Computed values

the Al adatom on Al/Cu-terminated C2/m CuAl(100) (ideal cut, lowest-energy termination, cell with β = 125°) was studied in r²SCAN (remark: not checked against measurements; a lower path may exist; this ideal face wouldn't be stable in equilibrium), where its Vineyard pre-exponential factor of the jump rate across [0-10] equals 7.4 THz and its magnitude of the imaginary frequency at the saddle point, across [0-10] equals 2.1 THz.

Within HSE06, amorphous indium gallium oxide (In:Ga = 3:1 in atomic ratio) with interstitial oxygen (site that forms a peroxide in charge state 0, with one O bonded to Ga at 2.04 Å and In at 2.14 Å and the other to In at 2.16, 2.32 and 2.40 Å) (remark: a learned potential made the glass; not checked against measurements, and a related check on crystals missed; one site in one model) is found to have a charge-state transition level (0/2−) referenced to the VBM of 1.83 eV.

TiF4* + H* → TiF3* + HF* on Si-terminated C54-TiSi2(111) was studied in optB88-vdW//rev-vdW-DF2 (remark: the same calculation in rev-vdW-DF2 missed its lab check; the saddle is only one stage's, and another may be higher; DFT didn't follow the whole path), where its Ea relative to separately adsorbed reactants equals 1.51 eV.

Within a mean-field microkinetic model on optB88-vdW//rev-vdW-DF2 (worse than guessing on published processes), thermal atomic layer deposition of Ru on Ru(0001) from RuO4 and Si2H6, with RuO4 dosed first (doses: 10 Pa for 2 s then 100 Pa for 10 s, with 5 s purges) (remark: this model missed its lab check; no growth of Ru, with solid SiO2 favoured; that may be false, as this functional puts deposition too far uphill) is found to have a net Ru growth per cycle at 100 °C of 0.00 atoms/nm², a net Ru growth per cycle at 200 °C of 0.00 atoms/nm², a net Ru growth per cycle at 300 °C of 0.00 atoms/nm² and a net Ru growth per cycle at 400 °C of 0.00 atoms/nm².